First-principles data

Cd2Ge2AsP3 [C2]
functional: GW (G0W0 from HSE06)
calculated energy band gap: 1.57 eV

Ca$_{2}$TaO$_{3}$ [C2/m]
functional: PBEsol
heat of formation: -2.39 eV/atom

Ti$_{2}$NbCu [Fm-3m], keeping the Ti$_{2}$NbPd lattice
functional: WC+SOC
calculated energy band gap: 0.00 eV

ZnAg$_{3}$Zr$_{4}$Bi$_{4}$ [I4mm]
functional: PBEsol
bulk modulus B$_{0}$: 74 GPa